Simulation summary

| Formula | Symmetry | Method | Compression modulus [GPa] | experiment |
|---|---|---|---|---|
| Au2MgF8 | P21/c, #14 | r2SCAN+rVV10 | 33 | - |
| Sc3Se4 | C2/m, #12 | r2SCAN+rVV10 | 61 | - |
| Co6TiGe6 | P6/mmm, #191 | DFT-r2SCAN | 191 | - |
| MgPdIn3 | P21/c | r2SCAN+rVV10 | 73 | - |
| SnPd3Mn2 | C2/m, #12 | DFT-r2SCAN | 138 | - |
| Zr3S4 | C2/m | DFT-r2SCAN | 95 | - |
| Y2MgIr2 | P4/mbm | DFT-r2SCAN | 103 | - |
| GaGeO3 | R-3, #148 | DFT-r2SCAN | 174 | - |
| sodium hexachloromolybdate(III) | P-31c, #163 | r2SCAN+rVV10 | 24 | - |
| Al5Ge | Cmmm, #65 | DFT-r2SCAN | 85 | - |
| Cu3Si | P63/mmc | DFT-r2SCAN | 165 | - |
| Au2Sb3 | R-3m, #166 | r2SCAN+D4 | 75 | - |
| Cu(NH3)2(C2N3)2 | P21/c, #14 | r2SCAN+rVV10 | 18 | - |
| PbBi2Nb2O9 | Cmc21 | DFT-r2SCAN | 66 | - |
| La3Pd2Cu3 | P-62m | DFT-r2SCAN | 69 | - |
| Ta16Ni7PbO48 | P-1, #2 | r2SCAN+U | 191 | - |
| Sn2Ga6Co | P-62m, #189 | DFT-r2SCAN | 67 | - |
| Sc5CN4 | I4/m, #87 | DFT-r2SCAN | 201 | - |
| Mo4Gd4O11 | Pbam, #55 | r2SCAN+U | 132 | - |
| RuGe2 | Cmce, #64 | DFT-r2SCAN | 147 | - |
| GaMg6Ge2 | P-62m, #189 | DFT-r2SCAN | 56 | - |
| Ti3CBi | Cmcm, #63 | DFT-r2SCAN | 120 | - |
| wurtzite gallium mononitride | P63mc, #186 | DFT-r2SCAN | 197 | bulk modulus 188 GPa (hexagonal) |
| Ga4La3Ge4 | P2/m, #10 | r2SCAN+rVV10 | 71 | - |
| Hf4DyO2N4 | Cmcm, #63 | DFT-r2SCAN | 211 | - |
| TiTh2O6 | P212121, #19 | r2SCAN+U | 158 | - |
| mercuric bromoiodide | Cmc21, #36 | r2SCAN+rVV10 | 12 | - |
| AlZn3Rh4 | P4/mmm, #123 | DFT-r2SCAN | 202 | - |
| Hf2Ga | I4/mcm | DFT-r2SCAN | 125 | - |
| ZnH2C4O4 | C2/c | DFT-r2SCAN | 16 | - |
| α-CdSO4 | Pmn21 | r2SCAN+rVV10 | 80 | - |
| CuGePSe | Pca21, #29 | r2SCAN+rVV10 | 81 | - |